DFT results

We ran r2SCAN+rVV10 on SrSe4 (Cmmm, No. 65) and found that its volume is 28.2 Å³/atom.

When AlGaAsSb (Pmm2, No. 25) (P = 4.5 GPa) is calculated with GGA-PBEsol, the volume is 24.2 Å³/atom.

We ran r2SCAN+rVV10 on Ni2Rh3Ca2B4 (Fmmm, No. 69) and found that its volume is 12.7 Å³/atom.

When AgNaCl2 (P-4m2, No. 115) is calculated with HSE, the computed band gap is 3.92 eV.

When Ru2BaSb2 (I4/mmm, No. 139) is calculated with HISS (remark: without LO-TO splitting), the top optical phonon is 258 cm-1.

When MgSi2O5 (Cmcm, No. 63) is calculated with GGA-PBEsol, the static permittivity is 9.9.

We ran PBEsol+DMFT on ordered Ta2.5Nb0.5Si (P-4m2, No. 115) and found that its largest lasting moment of a d shell in the paramagnet is 0.109 μB, its largest instantaneous moment of a d shell is 1.715 μB and its mass enhancement of the quasiparticles is 1.017.

When AlHg2CuTe4 (I-4, No. 82) is calculated with B1WC, the computed smallest direct gap is 0.885 eV.

We ran GGA-PBEsol on Zn5Mg2S5Te2 (R3m, No. 160) and found that its shear modulus (Hill average) is 24.76 GPa, its Young's modulus (Hill average) is 65.45 GPa, its elastic constant C11 is 96.86 GPa, its elastic constant C12 is 46.24 GPa and its elastic constant C13 is 39.06 GPa.

We ran GGA-PBEsol on RuTi3 (Immm, No. 71) ((001) plane strained biaxially by -2%) and found that its volume is 14.8 Å³/atom.

When In3B2NP4 (R3m, No. 160) is calculated with r²SCAN, the density of states within about 0.2 eV of the Fermi level is 0.058 states/eV per atom.

When Cu2TaTi (P-6m2, No. 187) is calculated with EAM (force field), the lowest optical phonon at the zone centre (negative if imaginary) is 55.81 cm⁻¹.

We ran vdW-DF3-opt1 on LaGe5 (Immm, No. 71) and found that its density of states within about 0.2 eV of the Fermi level is 0.431 states/eV per atom.

We ran GGA-PBEsol on Ga2In5Sb7 (I-4m2, No. 119) and found that its lowest optical phonon at the zone centre (negative if imaginary) is 27.70 cm⁻¹.

When Mg2KCsSb2 (P4mm, No. 99) is calculated with ωB97X, the volume is 35.4 Å³/atom.

We ran DFT-LDA on Cu2AgTa (P4/mmm, No. 123) and found that its energy of formation is 0.11 eV/atom.

When TaN2F4 (P-1) is calculated with GGA-PBEsol (remark: doubtful: the cell's symmetry or starting geometry may have kept it from a lower structure), the density of states within about 0.2 eV of the Fermi level is 0.680 states/eV per atom.

We ran HSE on BeK2RbCsAs2 (R3m, No. 160) and found that its volume is 38.3 Å³/atom.

We ran GGA-PBEsol on Sn2Zr3HfN2 (P3m1, No. 156) and found that its bulk modulus is 154 GPa.

We ran HSE on Sc3LuS4F4 (I4mm, No. 107) ((110) plane strained biaxially by +0.75%) and found that its computed smallest direct gap is 1.687 eV, its energy relative to the unstrained cell is 0.885 meV/atom and its mean in-plane stress, positive in tension is 1.306 GPa.

We ran GGA-PBEsol on B5P3Sb2 (R3m, No. 160) ((0001) plane strained biaxially by +1%) and found that its volume is 14.2 Å³/atom.

When NbPd2Al (P4/mmm) is calculated with r²SCAN (remark: without LO-TO splitting), the top optical phonon is 312 cm-1.

When Zn2PdTa2Zr (I4mm, No. 107) is calculated with PET-MAD-S 1.6 (machine-learned potential) (remark: doubtful: the cell and its end members may not have kept one structure), the energy of mixing from Zr3PdZn2 and Ta3PdZn2 in the P4/mmm structure is 16.12 meV/atom.

We ran HSE on Al6GaSb3As4 (C2/m, No. 12) and found that its volume is 20.5 Å³/atom.